Computed values

Calculations on a Ga atom (with a share of the trapped electrons; neighbours O at 1.84, 1.88 and 1.98 Å; nearest metal In at 2.65 Å; 2.17 Å from the defect) at an O vacancy holding one H (charge -1; as H on metal; the missing O was bonded to 3 In and 1 Ga; nearest metals Ga at 2.0 Å, Ga at 2.2 Å, In at 2.3 Å, In at 2.3 Å and In at 2.9 Å) in amorphous InGaZnO4 with r²SCAN (remark: not checked against measurements; a learned potential made the glass; metals trap two of the electrons, and in HSE06 such forms are almost never as stable as charge +1; includes a lasting rearrangement of the glass; without the cell's charged background, about 0.2 eV higher per unit of positive charge; with the core hole its sign may differ) yield an initial-state ΔBE(Ga 1s) vs. the Ga mean in the defect-free film of 0.45 eV and an initial-state ΔBE(Ga 1s) vs. the same atom without the defect of -0.03 eV.